## SiO₂ on (001) silicon, Si dangling bond (backed by three Si, a centre of the Pb family) near the interface, 0.9 Å into the Si from interface 1, total charge 0, reaction: Si-H + H′2 → Si-H′ + HH′
RPBE results
remark: one path at one site in one model; the same calculation in HSE06 missed its lab check
energy of the initial state with respect to a lone neutral passivated site and a free H₂ molecule: 0.39 eV
relative energy of the transition structure (zero: neutral passivated defect alone + gaseous H₂): 2.94 eV
final-state energy relative to the isolated neutral passivated site and gas-phase H₂: 0.57 eV